Crystal & Symmetry & Case & Method & Result \\
\hline
HfZrSe2Te2 & P2/m & - & optB88-vdW & calculated bandgap 0.00 eV \\
MgSc2S4 & Fd-3m & neutral S vacancy, 28-atom cell, from the pure elements & GGA-PBEsol & E_f 4.13 eV \\
Cr2VTe4 & C2/m, monoclinic & (001)-oriented surface, film 12.3 angstroms in thickness & GGA-PBE & E_vac − E_F 4.76 eV \\
TiAu2 & - & (001) film, about 13 Å thick, with Hg for the outermost Au & r²SCAN & E_vac − E_F 4.47 eV \\